First-principles data

Q: What does PBEsol give for YGaSe2 (space group R-3m)?
A: The energy of formation is -1.25 eV per atom.

Task: estimate the PET-OMat-S (machine-learned potential) result for monoclinic Ti-Al-Ga compound Ti<sub>10</sub>AlGa (space group C2/m, no. 12).
Answer: energy of formation -0.18 eV per atom

Task: estimate the PET-OMAD-S (machine-learned potential) result for tetragonal Hf-Zr-Ag compound HfZrAg<sub>10</sub> (space group I4/mmm, no. 139).
Answer: energy of formation -0.01 eV per atom

Task: estimate the PBEsol result for rhombohedral Cd<sub>4</sub>HgS<sub>2</sub>Te<sub>3</sub> (space group R3m, no. 160).
Answer: energy of formation -0.39 eV per atom